Simulation summary

* HfTaC2 (space group R-3m): r2SCAN Ta NQCC (absolute value) 385 MHz, highest NQR transition frequency for Ta 82.6 MHz, principal EFG component Vzz at the C site -0.08 ×10²¹ V/m², C quadrupolar asymmetry parameter ηQ 0.00
* La3CoGa3Sn2 (space group No. 189): r2SCAN Co NQCC (absolute value) 55.8 MHz, highest NQR transition frequency for Co 12.0 MHz, principal EFG component Vzz at the Ga site -7.66 ×10²¹ V/m², Ga quadrupolar asymmetry parameter ηQ 0.42, Ga NQCC (absolute value) 31.7 MHz, highest NQR transition frequency for Ga 16.3 MHz
* Sc3OsAl3Si2 (space group No. 189): r2SCAN Al NQCC (absolute value) 10.8 MHz, highest NQR transition frequency for Al 3.04 MHz, principal EFG component Vzz at the Si site -1.39 ×10²¹ V/m², Si quadrupolar asymmetry parameter ηQ 0.00
* Bi6MgO8(SO4)2 (space group C2): r2SCAN S NQCC (absolute value) 3.92 MHz, highest NQR transition frequency for S 2.04 MHz
* MgInSn3 (space group No. 40): r2SCAN In NQCC (absolute value) 158 MHz, highest NQR transition frequency for In 26.3 MHz
* Ba2TbNbO6 (space group No. 87): r2SCAN Nb NQCC (absolute value) 1.53 MHz, highest NQR transition frequency for Nb 0.255 MHz
* Sr2PdAl7 (space group No. 115): r2SCAN Pd NQCC (absolute value) 31.8 MHz, highest NQR transition frequency for Pd 9.54 MHz
* Rb2MgPo2 (space group No. 72): r2SCAN+rVV10 Mg NQCC (absolute value) 1.36 MHz, highest NQR transition frequency for Mg 0.398 MHz, principal EFG component Vzz at the Po site -23.7 ×10²¹ V/m², Po quadrupolar asymmetry parameter ηQ 0.33